compound  symmetry  case  functional  result
BaRh3Sb2  C2/m  -  r²SCAN  calculated electronic band gap 0.00 eV
Mn3Co4Al  No. 139  -  r2SCAN+rVV10  V/N 11.3 A^3/atom
Ca26NiO27  Fm-3m  -  r²SCAN  density 3.47 g/cm³; energy relative to competing phases 15 meV/atom; cohesive energy 5.64 eV atom⁻¹
Na2BeSe2  No. 72  -  r2SCAN+rVV10  V/N 20.6 A^3/atom
Ni3IrGe4  No. 6  -  r²SCAN  density 9.82 g/cm³; energy relative to competing phases 8 meV/atom; cohesive energy 4.87 eV atom⁻¹; electronic DOS g(EF) 0.28 per eV per atom
pyrochlore Hg2Ta2O7  -  -  r²SCAN  depth of the in-gap state of the self-trapped hole 1.15 eV; hole self-trapping energy 0.383 eV
Fe3Pd8 (1011)  No. 139  slab: large  r²SCAN  E_ads of CO (r2SCAN) -1.359 eV
Ca2LaSnN (101)  No. 123  -  r²SCAN  vacuum work function 1.87 eV
MgSnP2  I-42d  -  derived from HSE06, and from the study of doping limits (r2SCAN+rVV10, against HSE06's band edges)  separation of the n-type and p-type Fermi-level pinning energies 1.25 eV
WMo2O6  No. 136  -  r2SCAN+U+rVV10  site magnetic moment (max.) 1.66 Bohr magnetons; μ_0M_s 0.00 T; energy change from FM to the most stable non-FM ordering -67 meV per magnetic atom
CaAcHg2  No. 225  -  r²SCAN  density 9.25 g/cm³; energy relative to competing phases -38 meV/atom; cohesive energy 2.25 eV atom⁻¹; electronic DOS g(EF) 0.68 per eV per atom
Sc7As2Te2  Imm2  -  r2SCAN+rVV10  ΔEf -1.09 eV atom⁻¹